Simulation summary

compound & theory & remark & result & lab value \\
\hline
ZnSeTe (Te fraction 0.6875)/MgSeTe (Te fraction 0.3125), pseudomorphic on InP(001) & HSE06+SOC & - & electron barrier from ZnSe0.3125Te0.6875 into MgSe0.6875Te0.3125 0.089 eV; hole barrier from ZnSe0.3125Te0.6875 into MgSe0.6875Te0.3125 0.737 eV; calculated bandgap of ZnSe0.3125Te0.6875 1.854 eV; calculated bandgap of MgSe0.6875Te0.3125 2.680 eV & - \\
Al0.5625Ga0.4375Sb/AlSb on Al0.5625Ga0.4375Sb(001) & HSE06+SOC & - & electron barrier from Al0.5625Ga0.4375Sb into AlSb 0.068 eV; hole barrier from Al0.5625Ga0.4375Sb into AlSb 0.197 eV; calculated bandgap of Al0.5625Ga0.4375Sb 1.239 eV; calculated bandgap of AlSb 1.505 eV & - \\
β-Al1.5In0.5O3/β-Al0.5In0.25Ga1.25O3 on β-Al1.5In0.5O3(−201) & a dielectric-dependent hybrid+SOC & - & electron barrier from β-Al1.5In0.5O3 into β-Al0.5In0.25Ga1.25O3 -0.736 eV; calculated bandgap of β-Al1.5In0.5O3 6.111 eV; calculated bandgap of β-Al0.5In0.25Ga1.25O3 5.167 eV & - \\
InAlP (In fraction 0.3125)/GaP, pseudomorphic on GaP(001) & HSE06+SOC & - & electron barrier from In0.3125Al0.6875P into GaP 0.452 eV; hole barrier from In0.3125Al0.6875P into GaP -0.217 eV; calculated bandgap of In0.3125Al0.6875P 1.983 eV; calculated bandgap of GaP 2.218 eV & - \\
β-AlGaO3/β-Al1.5Ga0.5O3 on β-AlGaO3(010) & a dielectric-dependent hybrid+SOC & - & electron barrier from β-AlGaO3 into β-Al1.5Ga0.5O3 0.406 eV; calculated bandgap of β-AlGaO3 6.405 eV; calculated bandgap of β-Al1.5Ga0.5O3 6.927 eV & - \\
Zn0.75Mg0.25S0.0625Te0.9375/InAs on InAs(110) & HSE06+SOC & this method failed a lab check: barrier for electrons & electron barrier from Zn0.75Mg0.25S0.0625Te0.9375 into InAs -1.507 eV & - \\
ZnCdSe (Zn fraction 0.9375)/ZnSeTe (Te fraction 0.1875), pseudomorphic on GaAs(001) & HSE06+SOC & - & electron barrier from Zn0.9375Cd0.0625Se into ZnSe0.8125Te0.1875 0.123 eV; hole barrier from Zn0.9375Cd0.0625Se into ZnSe0.8125Te0.1875 -0.347 eV; calculated bandgap of Zn0.9375Cd0.0625Se 2.230 eV; calculated bandgap of ZnSe0.8125Te0.1875 2.006 eV & - \\
Al0.25Ga0.75P/GaP on Al0.25Ga0.75P(001) & HSE06+SOC & - & electron barrier from Al0.25Ga0.75P into GaP 0.119 eV; hole barrier from Al0.25Ga0.75P into GaP -0.158 eV; calculated bandgap of Al0.25Ga0.75P 2.239 eV; calculated bandgap of GaP 2.200 eV & - \\
In0.8125Ga0.1875As/InAs0.8125P0.1875 on GaSb(001) & HSE06+SOC & - & electron barrier from In0.8125Ga0.1875As into InAs0.8125P0.1875 0.074 eV; hole barrier from In0.8125Ga0.1875As into InAs0.8125P0.1875 0.098 eV; calculated bandgap of In0.8125Ga0.1875As 0.221 eV; calculated bandgap of InAs0.8125P0.1875 0.393 eV & - \\
Y0.5Bi0.5Al0.25In0.75O3/Ba0.5Sr0.5TiO3 on Ba0.5Sr0.5TiO3(001) & a dielectric-dependent hybrid+SOC & this method failed a lab check: barrier for electrons & electron barrier from Y0.5Bi0.5Al0.25In0.75O3 into Ba0.5Sr0.5TiO3 -1.418 eV & - \\
Ge/Si0.21875Ge0.6875Sn0.09375, pseudomorphic on Ge(001) & HSE06+SOC & - & electron barrier from Ge into Si0.21875Ge0.6875Sn0.09375 0.042 eV; hole barrier from Ge into Si0.21875Ge0.6875Sn0.09375 -0.004 eV; calculated bandgap of Ge 0.716 eV; calculated bandgap of Si0.21875Ge0.6875Sn0.09375 0.753 eV & - \\
Cd0.875Mg0.125Se0.25Te0.75/InSb on InSb(110) & HSE06+SOC & this method failed a lab check: barrier for electrons & electron barrier from Cd0.875Mg0.125Se0.25Te0.75 into InSb -0.269 eV & - \\
PbTiO3/K0.5Na0.5NbO3, pseudomorphic on KNbO3(001) & a dielectric-dependent hybrid+SOC & this method failed a lab check: barrier for electrons & electron barrier from PbTiO3 into K0.5Na0.5NbO3 -0.403 eV & - \\
InGaAs (In fraction 0.6875)/InAlAs (In fraction 0.625), pseudomorphic on InP(001) & HSE06+SOC & - & electron barrier from In0.6875Ga0.3125As into In0.625Al0.375As 0.461 eV; hole barrier from In0.6875Ga0.3125As into In0.625Al0.375As 0.210 eV; calculated bandgap of In0.6875Ga0.3125As 0.477 eV; calculated bandgap of In0.625Al0.375As 1.149 eV & - \\
CdS/MgS0.625Te0.375 on InP(001) & HSE06+SOC & - & electron barrier from CdS into MgS0.625Te0.375 1.394 eV; hole barrier from CdS into MgS0.625Te0.375 -0.754 eV; calculated bandgap of CdS 2.092 eV; calculated bandgap of MgS0.625Te0.375 2.732 eV & - \\
InGaAs (In fraction 0.8125)/AlSb, pseudomorphic on AlSb(110) & HSE06+SOC & a layer has next to no gap & electron barrier from In0.8125Ga0.1875As into AlSb 1.608 eV; hole barrier from In0.8125Ga0.1875As into AlSb -0.086 eV; calculated bandgap of In0.8125Ga0.1875As 0.022 eV; calculated bandgap of AlSb 1.543 eV & - \\
GaAs0.4375P0.0625Sb0.5/In0.6875Ga0.3125P0.5625Sb0.4375, pseudomorphic on InP(110) & HSE06+SOC & - & electron barrier from GaAs0.4375P0.0625Sb0.5 into In0.6875Ga0.3125P0.5625Sb0.4375 -0.041 eV; hole barrier from GaAs0.4375P0.0625Sb0.5 into In0.6875Ga0.3125P0.5625Sb0.4375 0.007 eV; calculated bandgap of GaAs0.4375P0.0625Sb0.5 0.758 eV; calculated bandgap of In0.6875Ga0.3125P0.5625Sb0.4375 0.723 eV & - \\
In0.9375Ga0.0625As0.5625P0.4375/InAs0.0625P0.9375 on GaSb(001) & HSE06+SOC & - & electron barrier from In0.9375Ga0.0625As0.5625P0.4375 into InAs0.0625P0.9375 0.237 eV; hole barrier from In0.9375Ga0.0625As0.5625P0.4375 into InAs0.0625P0.9375 0.136 eV; calculated bandgap of In0.9375Ga0.0625As0.5625P0.4375 0.527 eV; calculated bandgap of InAs0.0625P0.9375 0.901 eV & - \\
GaN/AlN, pseudomorphic on AlN(0001) & HSE06+SOC & - & electron barrier from GaN into AlN 1.418 eV; calculated bandgap of GaN 3.325 eV; calculated bandgap of AlN 5.636 eV & the interface of AlN with GaN: conduction band offset 1.45 eV (in size, (0001) face, AlN on GaN(0001), photoemission) \\
InGaAs (In fraction 0.0625)/ZnMgSe (Zn fraction 0.6875), pseudomorphic on GaAs(110) & HSE06+SOC & this method failed a lab check: barrier for electrons & electron barrier from In0.0625Ga0.9375As into Zn0.6875Mg0.3125Se 0.182 eV & - \\
GaPSb (Sb fraction 0.3125)/InGaAs (In fraction 0.125), pseudomorphic on GaAs(001) & HSE06+SOC & - & electron barrier from GaP0.6875Sb0.3125 into In0.125Ga0.875As -0.465 eV; hole barrier from GaP0.6875Sb0.3125 into In0.125Ga0.875As 0.099 eV; calculated bandgap of GaP0.6875Sb0.3125 1.456 eV; calculated bandgap of In0.125Ga0.875As 1.089 eV & - \\
β-AlGaO3/β-Ga2O3, pseudomorphic on β-AlGaO3(010) & a dielectric-dependent hybrid+SOC & - & electron barrier from β-AlGaO3 into β-Ga2O3 -1.153 eV; calculated bandgap of β-AlGaO3 6.405 eV; calculated bandgap of β-Ga2O3 5.234 eV & - \\
InAlAs (In fraction 0.1875)/GeSn (Sn fraction 0.125), pseudomorphic on Ge(110) & HSE06+SOC & this method failed a lab check: barrier for electrons & electron barrier from In0.1875Al0.8125As into Ge0.875Sn0.125 -0.272 eV & - \\
β-Al0.5In0.25Ga1.25O3/β-(Al0.375Ga0.625)2O3, pseudomorphic on β-(Al0.375Ga0.625)2O3(010) & a dielectric-dependent hybrid+SOC & - & electron barrier from β-Al0.5In0.25Ga1.25O3 into β-(Al0.375Ga0.625)2O3 0.623 eV; calculated bandgap of β-Al0.5In0.25Ga1.25O3 5.239 eV; calculated bandgap of β-(Al0.375Ga0.625)2O3 5.973 eV & - \\
InP0.9375Sb0.0625/AlP0.3125Sb0.6875 on InP0.9375Sb0.0625(110) & HSE06+SOC & - & electron barrier from InP0.9375Sb0.0625 into AlP0.3125Sb0.6875 0.599 eV; hole barrier from InP0.9375Sb0.0625 into AlP0.3125Sb0.6875 -0.362 eV; calculated bandgap of InP0.9375Sb0.0625 1.106 eV; calculated bandgap of AlP0.3125Sb0.6875 1.343 eV & - \\
SiGe (Ge fraction 0.375)/Ge, pseudomorphic on Si0.25Ge0.75(110) & HSE06+SOC & - & electron barrier from Si0.625Ge0.375 into Ge 0.202 eV; hole barrier from Si0.625Ge0.375 into Ge -0.495 eV; calculated bandgap of Si0.625Ge0.375 0.939 eV; calculated bandgap of Ge 0.646 eV & - \\
AgNbO3/SrSn0.5Ti0.5O3, pseudomorphic on KTaO3(001) & a dielectric-dependent hybrid+SOC & this method failed a lab check: barrier for electrons & electron barrier from AgNbO3 into SrSn0.5Ti0.5O3 1.826 eV & - \\
GaAsP (P fraction 0.4375)/AlAsP (P fraction 0.5625), pseudomorphic on GaAs(001) & HSE06+SOC & - & electron barrier from GaAs0.5625P0.4375 into AlAs0.4375P0.5625 -0.411 eV; hole barrier from GaAs0.5625P0.4375 into AlAs0.4375P0.5625 0.641 eV; calculated bandgap of GaAs0.5625P0.4375 1.672 eV; calculated bandgap of AlAs0.4375P0.5625 1.902 eV & - \\
Al0.1875Ga0.8125As0.75P0.25/GaAs, pseudomorphic on GaAs(110) & HSE06+SOC & - & electron barrier from Al0.1875Ga0.8125As0.75P0.25 into GaAs -0.195 eV; hole barrier from Al0.1875Ga0.8125As0.75P0.25 into GaAs -0.193 eV; calculated bandgap of Al0.1875Ga0.8125As0.75P0.25 1.692 eV; calculated bandgap of GaAs 1.304 eV & - \\
SiGe (Ge fraction 0.6875)/Si, pseudomorphic on Si0.75Ge0.25(001) & HSE06+SOC & - & electron barrier from Si0.3125Ge0.6875 into Si -0.401 eV; hole barrier from Si0.3125Ge0.6875 into Si 0.591 eV; calculated bandgap of Si0.3125Ge0.6875 0.771 eV; calculated bandgap of Si 0.961 eV & - \\
SiGe (Ge fraction 0.1875)/SiGe (Ge fraction 0.59375), pseudomorphic on Si(001) & HSE06+SOC & - & electron barrier from Si0.8125Ge0.1875 into Si0.40625Ge0.59375 0.155 eV; hole barrier from Si0.8125Ge0.1875 into Si0.40625Ge0.59375 -0.422 eV; calculated bandgap of Si0.8125Ge0.1875 0.980 eV; calculated bandgap of Si0.40625Ge0.59375 0.713 eV & - \\
β-Al1.5In0.25Ga0.25O3/β-AlIn0.5Ga0.5O3 on β-Ga2O3(001) & a dielectric-dependent hybrid+SOC & - & electron barrier from β-Al1.5In0.25Ga0.25O3 into β-AlIn0.5Ga0.5O3 -0.713 eV; calculated bandgap of β-Al1.5In0.25Ga0.25O3 6.210 eV; calculated bandgap of β-AlIn0.5Ga0.5O3 5.142 eV & - \\